Simulation summary

Crystal & Symmetry & Case & Functional & Remark & Principal ¹⁸³W hyperfine value (smallest in size) [MHz] & Principal ¹⁸³W hyperfine value (middle in size) [MHz] & Principal ¹⁸³W hyperfine value (largest in size) [MHz] \\
\hline
monoclinic HfO2 & P21/c & defect pair of a Si dopant on a Hf site and a W dopant on a Hf site, charge -2, spin 1, about C1 symmetry, nucleus: W with 6 O at 2.02 to 2.24 Å, part of the defect and with the most spin & HSE06 & transition-metal guests' couplings missed their lab check; may be spin-contaminated; much of the isotropic part may be the PAW potential's error; the PAW potential made test molecules' isotropic parts too large; the orbital term is left out, and may be large; the isotropic part lacks core polarization; in a test radical the isotropic part was over 25% off the all-electron value & -251 & -257 & -261 \\